Calculated properties

When the gas-phase reaction InMe2Et → InMeEt + Me is calculated with ωB97M-V//PBE0-D3(BJ) (remark: not checked against measurements), the BDE at 298 K is 268.3 kJ mol⁻¹, the ΔG_rxn at 298 K and 1 bar is 225 kJ mol⁻¹, the ΔG_rxn at 500 K and 1 bar is 194 kJ mol⁻¹ and the ΔG_rxn at 700 K and 1 bar is 163 kJ mol⁻¹.

When an O atom (neighbours Zn at 1.90 Å (which has 4 O), Zn at 1.91 Å (4 O), Zn at 1.93 Å (4 O); 2.64 Å from the defect) at interstitial H (charge -1; as H on metal; nearest metals Zn at 1.6 Å, Zn at 1.7 Å, Zn at 2.2 Å, Zn at 2.8 Å and Zn at 3.2 Å) in Ga-Zn-O in the amorphous phase (Ga:Zn at. ratio 1:5) is calculated with r2SCAN ΔSCF (remark: not checked against measurements; a learned potential made the glass; usually not the lowest form at this charge; includes a lasting rearrangement of the glass; without the cell's charged background, about 0.2 eV higher per unit of positive charge), the ΔEB(O 1s) with respect to the pristine-film O average is -0.88 eV.

We ran RPBE on rescaled r2SCAN geometries on interstitial P in NiAl (space group Pm-3m) (another low site, P next to 4 Ni and 2 Al, 1.41 Å from the nearest ideal Ni site) (remark: not checked against measurements) and found that its energy relative to the most stable r2SCAN site (P with 4 Ni and 4 Al neighbors) excluding zero-point energy is -0.01 eV.

When substitutional Ti on the Ta site in amorphous Ta₇₅Si₂₅ (mean over sites) is calculated with PBEsol on r2SCAN geometries (remark: not checked against measurements; a learned potential made the glass), the substitution energy relative to bulk Ti and bulk Ta is -0.35 eV.

When InGaZnO₄ (space group R3m) doped with 1.4×10²¹ cm⁻³ Sb on 11.1% of the Zn sites (crystal with Ga and Zn in separate layers, periodic array of neutral dopants, at the undoped r2SCAN lattice, no spin-orbit coupling) is calculated with TASK on r2SCAN geometries (remark: the same calculation in HSE06 missed its lab check), the calculated Eg(charged) − Eg(neutral) for the undoped host with as many extra electrons in jellium is -0.034 eV, the optical band gap widening (undoped host, same electron concentration, jellium background) is 1.243 eV, the optical effective mass of the undoped host with the same number of electrons added in a jellium background is 0.473 m_0 and the bare plasma frequency ωp of the dopant-free host with equally many electrons in jellium is 1.99 eV.

We ran RPBE ΔSCF on r2SCAN+rVV10 geometries on an N atom (bonded to 3 F, and to Ni of the surface) of intact adsorbed NF3 on NiSi(010) (clean surface, Pnma indexing, b = shortest axis) (coverage 0.89 per nm²) (remark: not checked against measurements; the thin slab distorts; the surface is metastable, as it has a lower form; at best metastable, as a reacted form is lower) and found that its N 1s CLS relative to N coordinated to 3 F in an isolated NF₃ molecule, with the pre-adsorption surface work function added is -4.33 eV.

We ran B2GP-PLYP-D3(BJ)//ωB97X-D3(BJ) on the gas-phase ion-pair formation e⁻ + W(iPr)Cl5 → WCl5⁻ + iPr⁺ + e⁻ (remark: not checked against measurements) and found that its thermodynamic threshold (T = 0 K) is 5.09 eV.

When the reaction Mo((CH3)3CN)2(N(CH3)2)2* + O* → Mo(CH3C(CH2)(CH3)N)((CH3)3CN)(N(CH3)2)2* + OH* on Mo(110) precovered with 9.1 O per nm² (1.75 nm² cell) is calculated with harmonic transition-state theory on rev-vdW-DF2 (remark: this method missed its lab check on clean surfaces' barriers; the layer rearranges into a higher form than its reference, and a lower one may exist; may be too fast, as any rise to the separated fragments isn't counted), the log10 k_fwd (s⁻¹ per site, unit coverages) at 200 °C is -4.1, the log10 k_fwd (s⁻¹ per site, unit coverages) at 300 °C is -1.1 and the log10 k_fwd (s⁻¹ per site, unit coverages) at 400 °C is 1.0.

When PO* on the Ni-terminated δ-Ni₂Si(100) surface (axes b < a < c) is calculated with r2SCAN+rVV10//rev-vdW-DF2 (remark: the same calculation in rev-vdW-DF2 missed its lab check), the formation energy (gas-phase references: H₂O, PH₃, H₂) is -1.11 eV.

When an isolated pair of neutral P and Se atoms (lowest electronic state found) is calculated with scalar-relativistic r2SCAN, the highest occupied molecular orbital (HOMO) energy at r = 0.2 Å is -4.31 eV, the highest occupied molecular orbital (HOMO) energy at r = 0.25 Å is -3.59 eV, the highest occupied molecular orbital (HOMO) energy at r = 0.3 Å is -4.15 eV, the highest occupied molecular orbital (HOMO) energy at r = 0.35 Å is -3.93 eV, the highest occupied molecular orbital (HOMO) energy at r = 0.4 Å is -3.55 eV and the highest occupied molecular orbital (HOMO) energy at r = 0.45 Å is -3.34 eV.

We ran ωB97M-V//ωB97X-D3(BJ) on the gas-phase dissociative electron attachment e⁻ + GeCl3(NHtBu) → GeCl3⁻ + NHtBu (remark: not checked against measurements) and found that its thermodynamic threshold (T = 0 K) is -0.50 eV.

We ran transition-state theory on rev-vdW-DF2//r2SCAN+rVV10 on the reaction [C4H9O3P]H* + Ru(EtCp)2 → [C4H9O3P]Ru(EtCp)* + EtCpH (Ru(EtCp)2 = bis(ethylcyclopentadienyl)ruthenium) at a full inhibitor layer of butylphosphonic acid (bound by BuPO3H2 + OH* → PC4H10O3* + H2O; 5.4 per nm²) on a-Al₂O₃ slab with 7.2 surface OH per nm² (1.11 nm² cell, gas at 10 Pa) (remark: not checked against measurements; an unconfirmed saddle; one patch of a glass that a learned potential made; the reference layer relaxed to a lower form; the separated products may be too high; the slab has a lower form; with estimated vibrations) and found that its log10(r_net / s⁻¹) per site at 150 °C, competing reactions neglected is -37.1, its log10(r_net / s⁻¹) per site at 250 °C, competing reactions neglected is -30.5 and its log10(r_net / s⁻¹) per site at 350 °C, competing reactions neglected is -26.0.

We ran r2SCAN on interstitial Rh in Rh2Si (space group Pnma) (in an open site, not as a dumbbell, lowest such form found) and found that its relaxation volume in a 96-site supercell is 22.9 Å³ and its QTAIM charge of the Rh interstitial atom is -0.87 e.

When the reaction O-HfCl3* + iPrOH → O-HfCl2(OiPr)* + HCl (co-reactant's ligand exchange; following O-H* + HfCl4 → O-HfCl3* + HCl; the grafted Hf is bonded to one O and one OH of the surface) on OH-terminated α-cristobalite SiO₂(101), 4.9 single SiOH/nm² (1.63 nm² cell) is calculated with transition-state theory on r2SCAN+rVV10 (remark: this method missed its lab check on barriers; the products lie above the transition state), the base-10 logarithm of the per-site rate (s⁻¹, per free site) of barrier crossing from the gas at 1 Torr and 200 °C is 3.3, the base-10 logarithm of the per-site rate (s⁻¹, per free site) of barrier crossing from the gas at 1 Torr and 300 °C is 2.7, the base-10 logarithm of the per-site rate (s⁻¹, per free site) of barrier crossing from the gas at 1 Torr and 400 °C is 2.4, the log10 of the rate constant in s⁻¹ from the adsorbed state at 100 °C is 1.4, the log10 of the rate constant in s⁻¹ from the adsorbed state at 200 °C is 3.9 and the log10 of the rate constant in s⁻¹ from the adsorbed state at 300 °C is 5.5.

When P on O's site in MgO (space group Fm-3m) (charge -1, no free-carrier scattering) is calculated with HSE06 (partly with r2SCAN force constants) + T-matrix and Boltzmann transport (remark: the same calculation in r2SCAN missed its lab check on dopants that give free carriers; the defect's scattering is probably a little low), the lattice thermal conductivity (LTC) with 1 × 10^17 defects/cm^3 at room temperature is 54.8 W m-1 K-1, the 300 K lattice thermal conductivity at a defect density of 1E18 cm-3 is 54.5 W m-1 K-1, the phononic thermal conductivity at room temperature with 1 × 10¹⁹ defects per cubic centimetre is 51.9 W m-1 K-1, the lattice thermal conductivity at room temperature for a defect concentration of 1 × 10²⁰ cm⁻³ is 39.1 W m-1 K-1 and the lattice thermal conductivity κL (300 K, 1e21 defects/cm³) is 20.5 W m-1 K-1.

We ran transition-state theory on optB88-vdW//r2SCAN+rVV10 on the reaction Hf(NMe2)4 → Hf(NMe2)3* + NMe2* (Hf(NMe2)4 = tetrakis(dimethylamido)hafnium) at a full inhibitor layer of butanethiol (bound by BuSH → C4H9S* + ½ H2; 6.1 per nm²) on bare Cu(111) (1.48 nm² cell, gas at 10 Pa) (remark: not checked against measurements; a surface atom is drawn up, over an unknown barrier; from a constrained structure, not a true saddle; its electronic state is in doubt; the final products' energy is unknown; with estimated vibrations) and found that its log10(r_net / s⁻¹) per site at 150 °C, competing reactions neglected is -42.1, its log10(r_net / s⁻¹) per site at 250 °C, competing reactions neglected is -35.1 and its log10(r_net / s⁻¹) per site at 350 °C, competing reactions neglected is -30.3.

When the band of the antisymmetric Hf-O stretch of O bonded to four Hf (mixed with the skeletal bend at Hf bonded to two Cl and three O; skeletal bend at Hf bonded to six O; one mode per cell) at the reacting site before the step (O)2HfCl2* + H2O → (O)2HfCl(OH)* + HCl (earlier: HfCl4 binds at O-H and loses Cl as HCl, then the grafted group loses Cl as HCl to another O-H) on HfO₂(1̄11) (monoclinic, hydroxylated, terminal OH 2.3/nm², bridging OH 2.3/nm²) (1.3 nm² cell) is calculated with PBEsol (remark: such values missed their lab check in r2SCAN+rVV10; less sure, as it couples to atoms that were held), the vibrational frequency in the harmonic approximation is 550 cm⁻¹.

We ran PBE0-D3(BJ)//ωB97X-D3(BJ) on the reaction BCl(PH₃)(g) + e⁻ → B(PH₃)⁺(g) + Cl⁻(g) + e⁻ (remark: not checked against measurements; a ground state's spin is unsure; the neutral has a lower form) and found that its thermodynamic threshold (T = 0 K) is 8.14 eV.

When neutral hydrolysis of the Si–C bond of the SiC or SiCO model cluster Si(CH₂SiH₃)₂F-CH₂SiH₃ in water (3 further explicit waters, in pure water, associative path) is calculated with LC-ωPBE-D3(BJ)/SMD//B3LYP-D4 (remark: this method missed its lab check; the change with temperature is unreliable), the log10 k (Eyring, per bond, k in s⁻¹, 80 °C, pure water) is -16.8 and the log10 k (Eyring, per bond, k in s⁻¹, 160 °C, pure water) is -12.9.

When Li3Zn2Sn4 (space group P63/mmc) (r2SCAN structure) is calculated with r2SCAN, the ρ₀λ product along a (constant mean free path approximation) is 27.2 ×10⁻¹⁶ Ω m², the ρλ along the c axis at constant λ is 50.3 ×10⁻¹⁶ Ω m² and the resistivity-mean free path product ρλ in the constant-λ approximation (from the orientationally averaged conductivity) is 32.1 ×10⁻¹⁶ Ω m².

We ran r2SCAN on the •Si≡N3 defect near the interface of Si₃N₄ on polar-face Al₀.₂₅Ga₀.₇₅N (1.0 Å into the amorphous Si3N4 from interface 2, the N face, (000-1), of Al0.25Ga0.75N against Si3N4, total charge 0, reaction: Si• + H2 → Si-H + H) (remark: one path at one site in one model; the products have a lower arrangement; not checked against measurements) and found that its reverse reaction barrier is 0.13 eV and its ΔE = E_final − E_initial is 0.44 eV.

We ran r2SCAN+rVV10 on the reaction SiH2* → SiH* + H* (decomposition of an adsorbed fragment; the group's H moves to a surface Si atom that is two bonds from its site) bridging the two atoms of one dimer (Si and Si) on otherwise clean Si(001)-(2×1) with one subsurface Ge atom directly below the reaction site (2.36 nm² cell) and found that its zero-point correction to the activation barrier is -0.10 eV.

We ran HSE06 (partly with r2SCAN force constants) + T-matrix and Boltzmann transport on Asᵢ in cubic BN (space group F4̄3m) (charge +3, no free-carrier scattering, 1e20 defects/cm³) (remark: the same calculation in r2SCAN missed its lab check on dopants that give free carriers; the defect's scattering is probably a little low) and found that its average inverse phonon lifetime due to defects at 3 THz is 2.0 ns⁻¹, its average inverse phonon lifetime due to defects at 4 THz is 7.8 ns⁻¹, its average inverse phonon lifetime due to defects at 6 THz is 83 ns⁻¹, its average inverse phonon lifetime due to defects at 8 THz is 670 ns⁻¹, its average inverse phonon lifetime due to defects at 12 THz is 380 ns⁻¹ and its average inverse phonon lifetime due to defects at 16 THz is 200 ns⁻¹.

When Al₀.₈₃Sc₀.₁₇N:La (8.33 cat%), layered hexagonal structure with the layers fixed flat (stress-free, one quasi-random Al36Sc8La4N48 cell) is calculated with LDA (remark: not checked against measurements), the energy relative to the wurtzite phase is 160.5 meV per formula unit.